DFT results

Formula; Symmetry; Case; Method; Remark; Result
Fe7Ni3; -; (100) film, about 13 Å thick ({110} on the underlying cubic axes); BLYP; -; magnetic moment per atom 1.97 μ_B/atom
MgCu2SiS4; Pmn21; Pb substituting for Cu, 1 in 8; WC; doubtful: it includes the strain energy of another functional's geometry; energy of substitution 2.34 eV
RbCuF3; -; (100)-oriented film, slab thickness of about 12 Å; DFT-LDA; -; E_vac − EF 6.40 eV
Hf8Zr2C7N; No. 9; long dopant–dopant distance; HSE06 hybrid DFT; -; electronic density of states near the Fermi level (within about 0.4 eV) 0.247 states/eV per atom
HfZr2Zn3; No. 123; (110)-oriented surface, slab thickness = 11.6 Å; r2SCAN meta-GGA; -; "mean NN distance 2.851 Å; film thickness t from the outermost nuclear positions 9.403 Å; shortest interatomic distance d_min 2.821 Å"
KClF6; No. 148; -; r2SCAN meta-GGA; -; calculated band gap 3.50 eV
ordered AlP0.75As0.25; No. 25; neutral arsenic vacancy, pure-element reservoirs, 32-atom supercell; r²SCAN+D4; doubtful: it includes the strain energy of another functional's geometry; formation energy E_f 4.43 eV
Mg4Zn2S4TeSe; No. 8; -; vdW-DF2; -; electron effective mass 0.20 m_e
Pt2Cu3; No. 123; substitutional iron on the copper site (site 2 of 4), doped with 16.7% iron; DFT-LDA; -; "electronic density of states near the Fermi level (within about 0.4 eV) 0.673 states/eV per atom; spin polarization near the Fermi level -5.59 %; net μ_spin per cell 3.494 μ_B; largest atomic spin magnetic moment 2.889 μ_B"
HfVO4; No. 12; -; HSE12; -; "calculated highest occupied to lowest unoccupied eigenvalue gap 3.869 eV; largest atomic spin magnetic moment 0.797 μ_B"
Ba2OHI; No. 12; (100)-oriented surface, slab thickness = 6.1 Å; HISS; -; E_vac − E_VBM 5.86 eV
PdAu4In; -; (100)-oriented film, roughly 9 angstroms thick, using the ordered phase's crystallographic axes, outermost gold atoms replaced by nickel; MGGAC; doubtful; E_vac − EF 4.24 eV